DFT-PBEsol predicts that Ni6Pt (C2/m) (AFM, alternating (010) planes) has a net moment of 0.00 μB per atom.
PET-OMat-S (machine-learned potential) predicts that Al3AsBi2 (P3m1) (remark: without LO-TO splitting) has a top optical phonon of 333 cm⁻¹.
DFT-PBE predicts that Y2La2Si3 (P-6m2) has an energy of formation of -0.38 eV per atom.
SCAN gives WC-type TaAs a density of states within about 0.2 eV of the Fermi level of 0.139 states/eV per atom.
DFT-PBEsol gives Fe3O4 (Fd-3m) (biaxial ε∥ = +1.6%, (110) plane) (remark: not the ground state) a density of states within about 0.4 eV of the Fermi level of 0.882 states/eV per atom, a spin polarisation near the Fermi level of -92.43 %, a largest spin moment on one atom of 3.376 μB, an energy relative to the unstrained cell of 3.261 meV/atom and a mean in-plane stress, positive in tension of 3.732 GPa. Experimentally, unstrained Fe3O4 (Fd-3m) has an ordered moment of 3.82 μB (single crystal, for Fe, 298 K, A (tetrahedral) site, 1.2% Ti, room temperature uncertain).
vdW-DF-cx gives ZnCdS2 (P3m1) a bulk modulus of 68 GPa.
PBE+D3(BJ) predicts that Hf3Zr2S10 (C2/m) (+2% uniaxial strain along [010]) has a hole mass (harmonic mean over directions) of 0.645 m_e, an energy relative to the unstrained cell of 3.420 meV/atom and a uniaxial stress, positive in tension of 2.576 GPa.
revPBE predicts that MoTaSe4 (P-6m2) (biaxial ε∥ = +2%, (0001) plane) has a density of states within about 0.2 eV of the Fermi level of 0.428 states/eV per atom.
GFN1-xTB (tight binding) predicts that MoTiS2Se2 (P3m1) (remark: doubtful: it relaxed to a cell whose proportions differ from the given one's by over 8%) has a density of states within about 0.4 eV of the Fermi level of 0.470 states/eV per atom.
DFT-PBEsol gives MgZn2O3 (Cm) (+1.2% biaxial strain in the (100) plane) a volume of 12.0 Å³ per atom.
DFT (LDA) gives CaV2O6 (C2/m) (at 6 GPa) a volume of 11.1 Å³ per atom.
DFT-PBE gives Hf2ScKO6 (Amm2) (remark: doubtful) a mean electron mass of 2.30 electron masses.
DFT-PBEsol gives Mo2ZrNbSi8 (Amm2) a volume of 14.6 Å³ per atom.
r²SCAN+rVV10 predicts that Fe2BiScO6 (R3) (ferromagnetic order) has a largest spin moment on one atom of 3.846 μB.
DFT-PBEsol gives HgS (P63mc) (+2% uniaxial strain along [11-20]) a lattice constant a of 4.151 Å, a lattice constant c of 33.80 Å, a density of 7.548 g/cm³, a mean distance to the nearest neighbour of 2.550 Å, a shortest distance from Hg to its first shell of neighbours of 2.549 Å and a longest distance from Hg to its first shell of neighbours of 2.558 Å. Experimentally, unstrained HgS (phase not stated) has a density of 7.73 g/cm³.
MACE-MPA-0 (machine-learned potential) gives MgCdZn6O8 (Cm) a volume of 12.9 Å³ per atom.